First-principles data

When diffusion of the interstitial H along the Σ3 (112)[1-10] symmetric tilt grain boundary in CsCl-type NiAl is calculated with RPBE (remark: not checked against measurements), the energy change on moving the defect from bulk NiAl to the boundary (negative if energetically favourable) is -0.33 eV.